NiMnV2O7 (C2) by SevenNet-l3i5 (machine-learned potential) → lowest optical phonon at the zone centre (negative if imaginary) 89.80 cm⁻¹
HfSiO<sub>4</sub> (Cmmm), ε<sub>biax</sub> = +2.4% in the (100) plane, all other strains zero by GGA-PBE → lowest optical phonon at the zone centre (negative if imaginary) 37.48 cm⁻¹, mean electronic relative permittivity 4.359, long-wavelength refractive index (mean over directions) 2.088 [observed: unstrained HfSiO4 (phase not stated): electronic permittivity = 3.8]
InGaNAs (P3m1) by PET-MAD-S 1.6 (machine-learned potential) → lowest optical phonon at the zone centre (negative if imaginary) 64.60 cm⁻¹
InGaP<sub>2</sub> (P3m1), applied [1-100]–[11-20] shear of +5.4% by GFN1-xTB (tight binding) → lowest optical phonon at the zone centre (negative if imaginary) 52.97 cm⁻¹
Mo<sub>2</sub>Zr<sub>2</sub>C<sub>3</sub>N (R-3m) by PET-MAD-S 1.6 (machine-learned potential) → lowest optical phonon at the zone centre (negative if imaginary) 74.52 cm⁻¹
TiTaMo<sub>2</sub> (Pmmm) by PET-OMAD-S (machine-learned potential) → lowest optical phonon at the zone centre (negative if imaginary) 136.2 cm⁻¹
ScInSi<sub>2</sub>O<sub>7</sub> (C2) by GGA-PBE → lowest optical phonon at the zone centre (negative if imaginary) 124.7 cm⁻¹
SnSi<sub>3</sub> (Fmm2), uniaxially strained by +3% along [001] by GFN1-xTB (tight binding) → lowest optical phonon at the zone centre (negative if imaginary) 79.38 cm⁻¹
Hg<sub>2</sub>SSe (P3m1), uniaxially strained by -1% along [0001] by r²SCAN → lowest optical phonon at the zone centre (negative if imaginary) 18.76 cm⁻¹
cubic perovskite PbHfO<sub>3</sub> by GGA-PBE → lowest optical phonon at the zone centre (negative if imaginary) -103.8 cm⁻¹
ZnGePSb (I2<sub>1</sub>2<sub>1</sub>2<sub>1</sub>) by SevenNet-l3i5 (machine-learned potential) → lowest optical phonon at the zone centre (negative if imaginary) 62.35 cm⁻¹
Cu<sub>6</sub>TaNbTe<sub>8</sub> (P-42m) by GGA-PBEsol → lowest optical phonon at the zone centre (negative if imaginary) 37.37 cm⁻¹
Ge<sub>5</sub>C<sub>3</sub> (P-43m) by GFN1-xTB (tight binding) → lowest optical phonon at the zone centre (negative if imaginary) 113.2 cm⁻¹
Ba<sub>2</sub>LaSbO<sub>6</sub> (R-3), -1% equibiaxial strain in (0001) by r²SCAN → lowest optical phonon at the zone centre (negative if imaginary) -29.90 cm⁻¹
CsAuSe (Cmcm), +0.75% equibiaxial strain in (001) by r²SCAN → lowest optical phonon at the zone centre (negative if imaginary) 12.00 cm⁻¹
AgAl<sub>3</sub> (P4/mmm), -3% equibiaxial strain in (001) by PET-OMAD-S (machine-learned potential) → lowest optical phonon at the zone centre (negative if imaginary) 83.10 cm⁻¹
ZnO (F-43m), +3% equibiaxial strain in (111) by BLYP → lowest optical phonon at the zone centre (negative if imaginary) 308.0 cm⁻¹
4H-SiC (P63mc) by PET-OMat-S (machine-learned potential) → lowest optical phonon at the zone centre (negative if imaginary) 191.4 cm⁻¹
GeSi<sub>7</sub> (P-43m), uniaxially strained by -1% along [111] by MACE-MPA-0 (machine-learned potential) → lowest optical phonon at the zone centre (negative if imaginary) 128.8 cm⁻¹
Mg2AsI (R3m), +1.5% biaxial strain in the (0001) plane by DFT-LDA → lowest optical phonon at the zone centre (negative if imaginary) 39.25 cm⁻¹
In2GaN3 (P-3m1), +0.75% biaxial strain in the (10-10) plane by DFT-LDA → lowest optical phonon at the zone centre (negative if imaginary) 83.03 cm⁻¹
ScGaO<sub>3</sub> (R3c) by GGA-PBEsol → lowest optical phonon at the zone centre (negative if imaginary) 169.3 cm⁻¹
trigonal Li<sub>2</sub>ZrF<sub>6</sub>, +1% equibiaxial strain in (0001) by GGA-PBEsol → lowest optical phonon at the zone centre (negative if imaginary) 159.7 cm⁻¹, mean electronic relative permittivity 2.353, long-wavelength refractive index (mean over directions) 1.534, birefringence (extraordinary less ordinary index) 0.008
macedonite (PbTiO<sub>3</sub>), pressure: 7.5 GPa by GGA-PBEsol → lowest optical phonon at the zone centre (negative if imaginary) 50.08 cm⁻¹, mean electronic relative permittivity 7.983, long-wavelength refractive index (mean over directions) 2.825 [observed: PbTiO3 (P4mm) at ambient pressure: electronic permittivity = 6.25, refractive index = 2.6977 (at 589 nm)]